Calculations on holes in LaCO (C2/m, #12) with r2SCAN+SOC yield a maximum S²σ/τ at 300 K of 15 ×10¹⁰ W/(m K² s), a maximum S²σ/τ at 600 K of 32 ×10¹⁰ W/(m K² s) and a maximum S²σ/τ at 900 K of 40 ×10¹⁰ W/(m K² s).